Simulation summary

Within r2SCAN ΔSCF, a Ge–S defect pair (Ge_Si–S_Si) in diamond cubic Si (charge +2, atom: S with 3 Si at 2.39 to 2.40 Å and 1 Ge at 2.59 Å, part of the defect) (remark: such values missed their lab check, which had only other elements; one k-point can split like atoms by about 0.3 eV; less sure, as charge may have moved towards the hole) is found to have a core-level S 2p binding-energy shift (relative to S on Si's site at charge 0) of 1.27 eV and a final-state (screening) part of the S 2p shift (relative to S on Si's site at charge 0) of 0.11 eV.

Within a mean-field microkinetic model on rev-vdW-DF2 (worse than guessing on published processes), thermal ALD of Mo on Mo(321) from Mo((CH3)3CN)2(N(CH3)2)2, then O2, then H2 (doses: 10 Pa for 2 s then 100 Pa for 10 s then 100 Pa for 10 s, with 5 s purges) (remark: this model missed its lab check; every site acts as a step edge in the model; the model has no sink for the precursor's carbon, so any that stays limits growth; saturation is unsure, as dense layers rebuild the surface; no growth of Mo, with solid MoO2 favoured; that may be false, as this functional puts deposition too far uphill; not yet steady) is found to have a net Mo growth per cycle (300 °C) of 0.011 atoms/nm².

the aqueous equilibrium [Ti(H2O)7]⁴⁺ ⇌ [Ti(OH)(H2O)5]³⁺ + H2O + H⁺ was studied in PBE0-D3(BJ)/SMD//B3LYP-D4 with 12 explicit outer waters (remark: the same calculation in ωB97M-V/SMD missed its lab check; the method's mean absolute error on like measurements is 2.2 log units), where its pKa at 25 °C equals -16.5.

N2H4 adsorbed on Ru(0001), with a quarter layer of O in hcp hollows (2×2) (coverage 0.99 per nm², intact) was studied in vdW-DF2 (remark: not checked against measurements), where its adsorption energy (negative if bound) equals -1.33 eV.

Within PBEsol + defect scattering theory, the P interstitial (P_i) in Au in Fm-3m is found to have a residual resistivity in the dilute limit of 9.11 μΩ cm per at.%.

a single Sn-for-Mo substitution 2.4 Å under the terminating Si plane of Mo3Si(110) was studied in rev-vdW-DF2 (remark: this method missed its lab check on pure metals; metastable, as a structure with a displaced host atom lies lower), where its substitution energy (Sn taken from solid α-Sn, Mo returned to solid Mo) equals 2.80 eV and its segregation energy (from the like site 4.1 Å deep, negative if this site is favored) equals -0.04 eV.

V_O with added N near the a-HfO2/a-In2O3 interface (d_int = 2.4 Å (in a-In2O3, from interface #1)) was studied in hybrid DFT (HSE06) (remark: one site in one model; this method missed its lab check), where its isotropic N-14 hyperfine coupling of the atom with the most spin (charge state +2) equals 26.1 MHz.

the aqueous reaction HF + Si(OH)3(OSi(OH)3) → SiF(OH)3 + Si(OH)4 (undissociated molecules at 1 mol/L in pure water, no explicit solvent) was studied in r2SCAN-D4/SMD//B3LYP-D4 (remark: checked against only a few measurements; the continuum hydrates HF too weakly), where its Gibbs energy of reaction at 25 °C equals -37.0 kJ/mol.

gaseous Co(nacnac)2 (nacnac: N,N'-dimethyl-2,4-pentanediiminato) was studied in PBE0-D3(BJ), where its energy of the broken-symmetry doublet relative to the quartet equals 63.8 kJ/mol.

gaseous AlMe(hfac)⁻ (singlet, anion of: (hexafluoroacetylacetonato)(methyl)aluminium) was studied in ωB97X-D3(BJ) (remark: a ground state's spin is unsure), where its Al-C distance (center to ligand) equals 1.943 Å, its Al-O distance (center to ligand) equals 1.697 Å, its C-Al-O angle equals 123 degrees and its O-Al-O angle equals 114 degrees.

A Ga atom (bonded to 5 O; 3.75 Å from the defect) at interstitial H (charge -1; as a hydroxyl; nearest metals Ga at 2.2 Å, In at 2.5 Å, Zn at 2.6 Å, Ga at 2.7 Å and Ga at 2.8 Å) in amorphous phase of InGaZnO4 (3 K/ps quench) was studied in LAK on r2SCAN geometries (remark: such values missed their lab check; a learned potential made the glass; it may ionize in a larger cell; metals trap two of the electrons, and in HSE06 such forms are almost never as stable as charge +1; includes a lasting rearrangement of the glass), where its quadrupole coupling C_Q of ⁷¹Ga equals -15.6 MHz.

Within LC-ωPBE-D3(BJ)/SMD//B3LYP-D4, the reaction H2O + Ge(OH)(SiH3)3 → Ge(OH)2(SiH3)2 + SiH4 in aqueous solution (in pure water, 1 M undissociated molecules, continuum solvation only) (remark: checked against only a few measurements) is found to have a Gibbs energy of reaction at 25 °C of -15.9 kJ/mol.

The migration of a lattice Si atom into a neighboring V_Si site in YSi in Cmcm (jump vector (-1, 0, 0) in fractional coordinates, jump length 4.28 Å) was studied in RPBE + a wind-force scattering model (remark: the same calculation in r2SCAN missed its lab check; not relaxed in its magnetic state; the calculated sign isn't robust; its sign is often wrong in transition metals), where its electron-wind coefficient K, the wind's effective charge times the resistivity (negative if pushed along the electron flow) (current along the jump) equals -20 μΩ cm.

Within DFT (r2SCAN), the Σ99 (557)[1-10] symmetric tilt grain boundary in diamond-cubic C (remark: from thin grains and few k-points, so it can be tenths of an eV off; a lower structure may exist; the cell has a built-in field) is found to have a highest occupied level relative to the bulk valence band maximum of -0.27 eV and a lowest empty level relative to the bulk conduction band minimum of -0.23 eV.

The reaction BH2* → BH* + H* (decomposition of an adsorbed fragment; the group's H moves to a surface Si atom that is three or more bonds from its site, and its B atom bonds to a surface Si atom that is two bonds from its site) at the two atoms of one dimer (Si-BH2 and Si-H) on otherwise pristine Si(001)-2×1 surface except for one P atom located just underneath the site (periodic surface cell, 2.36 nm²) was studied in transition-state theory on rev-vdW-DF2//r2SCAN+rVV10 (remark: r2SCAN+rVV10 missed its lab check on barriers; its electronic state is in doubt; the surface rearranged as it relaxed), where its log10 of the rate constant of crossing the barrier in s⁻¹ (400 °C) equals 4.8, its log10 of the rate constant of crossing the barrier in s⁻¹ (600 °C) equals 6.7, its log10 of the rate constant of crossing the barrier in s⁻¹ (800 °C) equals 7.9 and its log10 of the rate constant of crossing the barrier in s⁻¹ (1000 °C) equals 8.7.

Within ωB97M-V//ωB97X-D3(BJ), the gas-phase silylation MoO2Cl2 + SiH4 → MoO2(SiH3)Cl + HCl (remark: not checked against measurements; a species has a lower, rearranged form) is found to have a reaction enthalpy at 298 K of 106.0 kJ/mol, a Gibbs energy of reaction at 100 °C and 1 bar of 99.1 kJ/mol, a Gibbs energy of reaction at 200 °C and 1 bar of 97.3 kJ/mol, a Gibbs energy of reaction at 300 °C and 1 bar of 95.4 kJ/mol and a Gibbs energy of reaction at 400 °C and 1 bar of 93.3 kJ/mol.

a pair of neutral Rb and W atoms in vacuum (zero of energy at infinitely separated atoms, lowest electronic state obtained) was studied in scalar-relativistic r2SCAN (remark: not checked against measurements; lacks spin-orbit coupling, which matters here), where its interaction energy (1.8 Å apart) equals 8.930 eV, its interaction energy (2 Å apart) equals 4.013 eV, its interaction energy (2.2 Å apart) equals 1.718 eV, its interaction energy (2.4 Å apart) equals 0.523 eV, its interaction energy (2.6 Å apart) equals -0.166 eV and its interaction energy (2.8 Å apart) equals -0.563 eV.

bilayer SnS2 with parallel AbC AbC stacking (stacking notation starts at the bottom, capitals mark anions) was studied in rev-vdW-DF2 (remark: not checked against measurements; sensitive to the choice of valence shells), where its interlayer spacing between the facing atomic planes equals 2.913 Å.

Within optB88-vdW//r2SCAN+rVV10, the reaction C7H5O* + H2O → benzaldehyde + OH* at a full inhibitor layer of benzaldehyde (bound by benzaldehyde → C7H5O* + ½ H2; 2.0 per nm²) on bare (110) face of tungsten (simulation cell cross-section 1.48 nm²) (remark: r2SCAN+rVV10 missed its lab check on layers' densities and losses) is found to have a transition-state energy (relative to the separated reactants) of 0.06 eV, a reaction energy (from the separated reactants to the adsorbed products) of -1.24 eV, a reaction energy (from the separated reactants to the separated products) of 2.79 eV, a reaction energy (from the separated reactants to the separated products, with the surface annealed) of 2.49 eV and a desorption energy of the gaseous product of 4.03 eV.

Within r2SCAN + T-matrix and Boltzmann transport, a F substitutional on O (F_O) in α-Al2O3 in R-3c (q = -1, F relaxed into a vacancy–F_i-like complex, phonon–electron scattering omitted, n_def = 1 × 10^20 cm^-3, directional avg.) (remark: this method missed its lab check on dopants that give free carriers; the defect's scattering is probably a little low) is found to have a lattice thermal conductivity at 300 K (free paths limited by boundaries to 20 nm) of 10.6 W/(m K), a lattice thermal conductivity at 300 K (free paths limited by boundaries to 100 nm) of 15.8 W/(m K) and a lattice thermal conductivity at 300 K (free paths limited by boundaries to 1000 nm) of 21.7 W/(m K).

Within harmonic transition-state theory on rev-vdW-DF2, the reaction Ta(N(CH3)2)3(NH3)* → Ta(N(CH3)2)3* + NH3* on N-terminated ε-TaN(10-11) (remark: this method missed its lab check on barriers) is found to have a log10 of the forward rate constant in s⁻¹ (200 °C) of 7.8, a log10 of the forward rate constant in s⁻¹ (300 °C) of 8.9, a log10 of the forward rate constant in s⁻¹ (400 °C) of 9.7 and a log10 of the backward rate constant in s⁻¹ (300 °C, per site at unit coverages) of -2.2.

Within DD-r2SCAN, a Ti substitutional on Mg (Ti_Mg) in periclase (MgO) (lowest formation energy configuration for each q) (remark: not checked against measurements) is found to have a relaxation volume (charge +2, Fermi level at the valence band top) of 2.9 Å³, a relaxation volume (charge +2, Fermi level at the conduction band bottom) of 23.6 Å³, a slope of the formation energy with tensile biaxial strain in the (001) plane (charge +2, Fermi level at the valence band top) of -45 meV/% and a slope of the formation energy with tensile strain under uniaxial stress along [110] (charge +2, Fermi level at the valence band top) of -21 meV/%.

A surface In atom (bonded to 5 O, and to O of the adsorbate; 0.9 Å below the adsorbate-free surface's top heavy atom; one of 2 alike) beside reacted acetylacetone (enol) (split into C5H7O2 (on In) and H (on O)) on clean (111) facet of bixbyite-structured In2O3 (surface coverage 0.56 nm⁻²) was studied in HSE06 ΔSCF on r2SCAN+rVV10 geometries (remark: other products may be lower), where its core-level In 3d5/2 binding-energy shift (relative to the substrate's own line) equals 0.14 eV.

Within ωB97M-V/SMD//B3LYP-D4, the second intermediate in the aqueous cleavage of the Si-O bond of Si(OH)3-OSi(OH)3 (a cluster model of SiO2) by acetic acid (3 further explicit waters, etchant at 1 mol/L, associative path; at this point: adduct) is found to have a Si-O Wiberg bond order (bond to the leaving group) of 0.39, an intrinsic atomic orbital charge on the central Si of 1.88 e and an intrinsic atomic orbital charge on the leaving O of -0.85 e.

Within hybrid DFT (HSE06), a Ga dangling bond (backed by two As and one O) with added H near the interface of Al2O3 on cation-terminated In0.5Ga0.5As(001) (0.4 Å into the In0.5Ga0.5As from interface 1, its upper cation-terminated (001) face against Al2O3) (remark: one site in one model; a lower structure may be missing; not checked against measurements) is found to have a passivation reaction energy (negative if exothermic) exchanging atoms with H2 molecules (Fermi level at mid-gap of In0.5Ga0.5As) of -0.21 eV.

Within DLPNO-CCSD(T)/CBS//B3LYP-D4 plus ωB97M-V/SMD solvation, Ge–H bond cleavage in the germanium cluster model GeH2(GeH3)-H by OH⁻ in aqueous solution (3 extra explicit H2O, [etchant] = 1 M, direct, adduct-free alternative to the lowest pathway found) (remark: this method missed its lab check; ωB97M-V's barriers for Ge and SiGe are far above those from measured etch rates) is found to have a Gibbs energy barrier at 25 °C (largest rise from the reactants or any minimum reached first) of 150.9 kJ/mol.

Within transition-state theory on ωB97M-V//r2SCAN+rVV10, the reaction O-[C6H11]* + HfCp(NMe2)3 → O-Hf(C5H5)(NMe2)2* + [C6H11]NMe2 (HfCp(NMe2)3 = (cyclopentadienyl)tris(dimethylamido)hafnium) at a full inhibitor layer of 3-hexyne (bound by hexyne + H* → C6H11*; 2.5 per nm²) on OH-terminated amorphous HfO2 (6.7 OH nm⁻²) (supercell area 1.19 nm², p_gas = 10 Pa) (remark: not checked against measurements; a higher saddle may lie on the way; an unconfirmed saddle; one patch of a glass that a learned potential made; the separated products may be too high; with estimated vibrations) is found to have a log10 of the net rate per site in s⁻¹, ignoring competing reactions (150 °C) of -23.3, a log10 of the net rate per site in s⁻¹, ignoring competing reactions (250 °C) of -20.2 and a log10 of the net rate per site in s⁻¹, ignoring competing reactions (350 °C) of -18.1.

Within r2SCAN+rVV10, one Ne atom in amorphous BN with sp² bonding (at one supercell's bottleneck, ringed by 9 B and 9 N atoms and centred 2.17 Å from the nearest atom of the empty host, with a closest Ne–N contact of 2.36 Å) (remark: not checked against measurements; the glass is a bond-switching model) is found to have a barrier to permeation (highest point of the easiest path through the glass, relative to the free gas) of 0.48 eV and a zero-point correction to the barrier to permeation of 0.03 eV.

Within HISS, interstitial H in a non-crystalline In-Ga-Zn mixed oxide (In:Ga:Zn = 1:1:2 by moles of metal) (averaged across sites) (remark: a learned potential made the glass; not checked against measurements; only 11 of 32 sites gave a value; in r2SCAN it would probably ionise first at some sites; a larger cell would probably lower r2SCAN's barrier at most sites) is found to have a lowest single-hop barrier (charge -1, from H on metal to a hydroxyl) of 1.48 eV.

Within r2SCAN+rVV10, Hf(NEtMe)4 adsorbed on Si0.5Ge0.5(100)-(2×1), with one Cl on each dimer atom (intact molecule, surface coverage 0.41 nm^-2) (remark: the gap nearly closes, so it's sensitive to the cell and method; one random arrangement of the alloy) is found to have a net Bader charge on the adsorbate of 0.05 e and a vacuum level shift on adsorption of -0.08 eV.

Within harmonic transition-state theory on rev-vdW-DF2, the reaction Al(CH3CH(CH2)CH3)3Br* → Al(CH3CH(CH2)CH3)3* + Br* on Al/Sc-terminated Al3Sc(111) (remark: this method missed its lab check on barriers; only an estimate, as no saddle converged) is found to have a log10 of the forward rate constant in s⁻¹ (200 °C) of 9.0, a log10 of the forward rate constant in s⁻¹ (300 °C) of 9.7, a log10 of the forward rate constant in s⁻¹ (400 °C) of 10.2 and a log10 of the backward rate constant in s⁻¹ (300 °C, per site at unit coverages) of 6.4.

N at the coincidence interface of Cu(111) with N-terminated WC-type TaN(0001) (one solute per 0.66 nm² of interface, lattice-matched at 4:3 surface cells with a 30° twist, mismatch strain of -0.6% and -0.6% taken up by TaN) was studied in DFT (r2SCAN) (remark: not checked against measurements; an idealized interface, with no sites tried inside the TaN), where its segregation energy from an interstitial site in bulk Cu (negative if bound) (most stable site) equals -0.06 eV.